1. Au2Zn3Sn2 (P63/mmc): DFT (r2SCAN) permittivity at 633 nm (ε1) -15, permittivity at 633 nm (ε2) 33
2. LaHfNbN3 (P21/m): DFT (r2SCAN) permittivity at 633 nm (ε1) 6.2, permittivity at 633 nm (ε2) 10